Task: estimate the r²SCAN+rVV10 result for a Si dangling bond bonded to two Si atoms and one Ge atom near the interface of a HfO₂/SiO₂ gate stack on strained Si₀.₇₅Ge₀.₂₅(001), Si₀.₇₅Ge₀.₂₅ at the in-plane lattice constant of Si (0.4 Å into the Si0.75Ge0.25 from interface 1, the upper (001) face of Si0.75Ge0.25 against SiO2, total charge 0, reaction: Si-H + H2O → Si-OH + H2) (remark: one path at one site in one model; not checked against measurements).
Answer: energy of the initial state relative to the neutral passivated site alone and H2O in the gas -1.84 eV

Q: What does r²SCAN+rVV10 give for a Ge-centred dangling bond with Si₂Ge back-bonds near the SiO₂/Si₀.₅Ge₀.₅(001) interface with Si₀.₅Ge₀.₅ at its own relaxed lattice constant (0.9 Å into the Si0.5Ge0.5 from interface 1, total charge 0, reaction: Ge-H + H2O → Ge-OH + H2) (remark: one path at one site in one model; not checked against measurements)?
A: The energy of the initial state relative to the neutral passivated site alone and H2O in the gas is -0.52 eV, the energy of the transition state relative to the neutral passivated site alone and H2O in the gas is 1.66 eV and the energy of the final state relative to the neutral passivated site alone and H2O in the gas is 0.79 eV.

Task: estimate the DFT-r2SCAN result for a Ge dangling bond (backed by two O and one Ge) near the interface of GeO2 on Ge(001) (model 2) (1.1 Å into the amorphous GeO2 from interface 1, total charge 0, reaction: Ge-H + H2O → Ge-OH + H2) (remark: one path at one site in one model; an end point may not be fully relaxed; not checked against measurements).
Answer: energy of the initial state relative to the neutral passivated site alone and H2O in the gas -0.18 eV, energy of the transition state relative to the neutral passivated site alone and H2O in the gas 1.43 eV and energy of the final state relative to the neutral passivated site alone and H2O in the gas 0.15 eV

Task: estimate the DFT-HSE06 result for a Si dangling bond back-bonded to three O atoms near the interface of SiO₂ on Si₀.₇₅Ge₀.₂₅(110) strained to Si (4.3 Å into the amorphous SiO2 from interface 2, total charge 0, reaction: Si-Cl + H2O → Si-OH + HCl) (remark: one path at one site in one model; an end point may not be fully relaxed; the path dips below its start; not checked against measurements).
Answer: energy of the initial state relative to the neutral passivated site alone and H2O in the gas 0.06 eV

Task: estimate the DFT-r2SCAN result for a Si dangling bond (backed by two Si and one O) near the interface of HfSiO4 on Si(001) (0.6 Å into the Si from interface 2, the lower (001) face of Si against HfSiO4, total charge 0, reaction: Si-Cl + H2O → Si-OH + HCl) (remark: one path at one site in one model; not checked against measurements).
Answer: energy of the initial state relative to the neutral passivated site alone and H2O in the gas -0.94 eV and energy of the final state relative to the neutral passivated site alone and H2O in the gas 0.45 eV